First-principles data

With r²SCAN+rVV10, we obtain for NH4Sn(HPO4)F (Pnma) a ΔE_f of -1.48 eV atom⁻¹.

Calculations on C₃Co₃V₄Zr₂ (No. 15) with r2SCAN yield a PDOS(E_F) of zirconium 4d orbitals per eV per atom of Zr of 0.38, a PDOS(E_F) of vanadium 3d orbitals per eV per atom of V of 0.60, a PDOS(E_F) of cobalt 3d orbitals per eV per atom of Co of 0.40 and a PDOS(E_F) of carbon 2p orbitals per eV per atom of C of 0.063.

Calculations on CoCr₂Ge (No. 216) with r2SCAN yield a mean atomic volume of 12.6 Å^3/atom.

Calculations on CdCu₂Gd₂ (No. 127) with r2SCAN yield a per-atom electron population of the occupied Gd(5d) states of 2.5, a DOS-weighted average of E − E_F over occupied Gd 5d states of -1.98 eV, a per-atom electron population of the occupied Gd(4f) states of 7.0, a DOS-weighted average of E − E_F over occupied Gd 4f states of -5.46 eV, a per-atom electron population of the occupied Cu(3d) states of 9.7 and a DOS-weighted average of E − E_F over occupied Cu 3d states of -3.30 eV.

Calculations on Ta6CoAl2 (P-62m) with r2SCAN yield a lightness (L*) of 78, a CIELAB a* of -1, a CIELAB b* (+ yellow, − blue) of 1 and a CIELAB chroma C* of 2.

Calculations on Cs₄F₅Rb (No. 87) with r2SCAN yield an effective mass of electrons of 0.44 m₀.

Calculations on Cl₃ISn₂ (No. 12) with r²SCAN+rVV10 yield an average Bader volume per Sn atom of 25.5 Å^3, an average Bader volume per I atom of 46.6 Å^3 and an average Bader volume per Cl atom of 31.2 Å^3.

Calculations on BeCsSe₃Y (No. 63) with r²SCAN + SOC yield a valence-band spin splitting of 0.00 meV, a valence-band spin-splitting strength α_v of 0.00 eV Å, a conduction-electron spin splitting of 0.00 meV and a k-linear conduction-band spin-splitting coefficient of 0.00 eV Å.

With r2SCAN, we obtain for CoSrZn₃ (No. 221) a G-modulus of 28.5 GPa, a modulus of elasticity in tension of 74.5 GPa, a Poisson's ratio ν of 0.31, a D_calc of 5.72 g/cm3, a bulk modulus of 64.8 GPa and a universal anisotropy index A^U of 4.7.

Calculations on Sr4Tc3O10 (I4/mmm) with r2SCAN yield a calculated lowest direct bandgap of 1.69 eV.

With r²SCAN+rVV10, we obtain for ClNpS (No. 59) a hole eff. mass (a direction) of 3.3 m₀, a hole effective mass along c of 4.9 m₀ and an effective mass of holes in the b direction of 5.9 m₀.

With HSE06, we obtain for Mn3N2 (R-3c) a calculated lowest direct bandgap of 0.30 eV.

Calculations on FeHfRuTi (No. 99) with r2SCAN yield a ⟨q_Bader⟩(Hf) of 1.38 e, a ⟨q_Bader⟩(Ti) of 1.36 e, a ⟨q_Bader⟩(Fe) of -1.18 e and a ⟨q_Bader⟩(Ru) of -1.55 e.

Calculations on Na₂O₆PbU (No. 146) with r²SCAN shifted to the HSE06 gap yield a long-wavelength index of refraction of 2.14, an ε_∞ of 4.59, a real part of the complex refractive index at 589 nm of 2.25, a Δn (long-wavelength limit) of 0.008, a Δn(589 nm) of 0.011 and an Abbe number V_d of 14.

With r2SCAN, we obtain for Pt₈Sb₂Y (No. 12) a worst-axis ρ_0λ of 39.4 ×10⁻¹⁶ Ω m².

With r2SCAN, we obtain for Au₂MoPd₅ (No. 139) an average Bader volume per Mo atom of 13.4 Å^3, an average Bader volume per Pd atom of 15.2 Å^3 and an average Bader volume per Au atom of 17.6 Å^3.

Calculations on niobium diphosphide (No. 12) with r2SCAN yield a G-modulus of 111 GPa, a modulus of elasticity in tension of 271 GPa, a Poisson's ratio ν of 0.22, a D_calc of 5.33 g/cm3, a bulk modulus of 159 GPa and a universal anisotropy index A^U of 0.27. Measurements on it find a density of 5.392 g/cm³ (X-ray).

Calculations on Mg₄Ni₅Sn₆ (No. 160) with r2SCAN yield a worst-axis ρ_0λ of 13.7 ×10⁻¹⁶ Ω m².

With r2SCAN, we obtain for Nb3InC (Cmcm) a plasma frequency ω_p of 3.30 eV, a Fermi-surface rms average of v_F of 3.61 ×10⁵ m/s, a ρ·λ of 17.8 ×10⁻¹⁶ Ω m², a minimum plasma energy ħω_p of 2.76 eV, a highest plasma frequency ω_p in any direction of 3.74 eV and a product of resistivity and electron mean free path along the most favourable axis of 14.1 ×10⁻¹⁶ Ω m².

With r²SCAN+rVV10, we obtain for C₁₃H₈N₄O (No. 2) a mean atomic volume of 9.9 Å^3/atom.

With r2SCAN, we obtain for Al₄Ca₂PdPt₃ (No. 115) a ⟨q_Bader⟩(Ca) of 1.45 e, a ⟨q_Bader⟩(Pd) of -1.45 e, a ⟨q_Bader⟩(Pt) of -2.93 e and a ⟨q_Bader⟩(Al) of 1.83 e.

Calculations on NaNiO₆WYb (No. 4) with r²SCAN+U yield a ΔE_f of -2.41 eV atom⁻¹.

With r²SCAN+rVV10, we obtain for Cs3Ba2NpS6 (C2/m) a calculated lowest direct bandgap of 0.81 eV and a bandgap calculated with spin–orbit coupling (SOC) of 0.81 eV.

Calculations on Ba₂P₃Zn₂ (No. 12) with r²SCAN+rVV10 yield a ΔE_hull of 29 meV atom⁻¹, a cohesive energy E_c of 3.58 eV atom⁻¹ and a D_calc of 4.89 g/cm3.

With r2SCAN, we obtain for AlCa₂Sr (No. 123) a mean atomic volume of 36.9 Å^3/atom.

Calculations on Sc8IrGa3 (P63mc) with r2SCAN yield a plasma frequency ω_p of 0.51 eV, a Fermi-surface rms average of v_F of 1.70 ×10⁵ m/s, a ρ·λ of 355 ×10⁻¹⁶ Ω m², a minimum plasma energy ħω_p of 0.39 eV, a highest plasma frequency ω_p in any direction of 0.57 eV and a product of resistivity and electron mean free path along the most favourable axis of 312 ×10⁻¹⁶ Ω m².

Calculations on MgCoBO4 (Pnma) with r²SCAN+U shifted to the HSE06 gap yield a photon energy at which the direct absorption coefficient reaches 1 μm⁻¹ of 4.58 eV, a calculated absorption onset energy minus bandgap of 0.18 eV, a photon energy at which the direct absorption coefficient reaches 10 μm⁻¹ of 4.74 eV, a direct optical absorption coefficient α at λ = 589 nm of 0.00 per μm and an ideal PCE at 0.5 μm absorber thickness (direct transitions only) of 0.0 %.

With r2SCAN, we obtain for CuSb₃V₂ (No. 115) a worst-axis ρ_0λ of 107 ×10⁻¹⁶ Ω m² and a current spin polarization of -76 %.

With r2SCAN, we obtain for Al₅Ni₆Ti (No. 71) a density of electronic states at ε_F of 0.48 per eV per atom.

Calculations on YGaI4 (C2/m) with r²SCAN+rVV10 yield a ΔE_f of -1.15 eV atom⁻¹.

With r2SCAN, we obtain for As₄Nb₅Ni₄ (No. 87) a worst-axis ρ_0λ of 25.8 ×10⁻¹⁶ Ω m².

Calculations on Ni₁₃Rh₂ (No. 2) with r2SCAN yield a μ_0M_s of 0.82 T and a spin polarization at the Fermi level of -69 %.